Simulation summary

La2O3 in P-3m1, neutral O vacancy (4-fold site), under -1% of biaxial strain in the (0001) plane, 30-atom cell, La-rich by PBEsol -> formation energy 0.77 eV
orthorhombic TaW₂Si₆ in #69, (001) slab, 20.7 Å film by PET-OMat-S (machine-learned potential) -> surface energy 2.01 J/m2
GaAs, (110) slab, 14.2 Å film by LDA -> ionization energy 4.95 eV; vs expt.: ionisation energy = 5.5 eV (zinc blende, single crystal, (110) face, cleaved in UHV)
LuSc3Os8 in P3m1 by PET-OMat-S (machine-learned potential) -> shear modulus (Hill average) 61.55 GPa, Young's modulus (Hill average) 169.5 GPa, highest zone-centre vibration of the computed cell 244.0 cm⁻¹, energy of mixing from LuOs2 and ScOs2 in the P63/mmc structure 0.208 meV/atom, Poisson's ratio (Hill average) 0.377, longitudinal speed of sound in a polycrystal 4.572 km/s